Simulation summary

AlH(Me-amd) adsorbed on Al-terminated Ni2Al3(10-11), Me-amd: N,N'-dimethylacetamidinate by rev-vdW-DF2 => shortest adsorbate-surface Al-Al bond length 2.56 angstrom, d_min(N–Al), adsorbate N to surface Al 1.99 angstrom, d_min(C–Al), adsorbate C to surface Al 2.06 angstrom, d_Al–N of the adsorbed species 1.97 angstrom, longest carbon-nitrogen bond length in the adsorbate 1.55 angstrom, d_Al–C of the adsorbed species 2.52 angstrom